First-principles data

- InP (#216), vacant P site at the P-core Lomer edge dislocation, Burgers vector 1/2⟨110⟩, line along ⟨110⟩, glide plane (001), core structure: 5/7 ring, one defect per 16.7 Å of line: r2SCAN meta-GGA (remark: the crystal between the cell's cores is strongly sheared) distance of its best site from the core's centre (charge +1) 3.4 Å, excess Voronoi volume of its best site in the clean core (charge +1) -10.0 %